Simulation summary

1. BaAg₂ZrTe₄ (Cmm2), +0.5% strain applied along the [010] axis: B3LYP computed band gap Eg 2.40 eV
2. InGaAlP3 (P3m1), +1% biaxial strain in the (0001) plane: GW (G0W0@PBE) computed band gap Eg 1.84 eV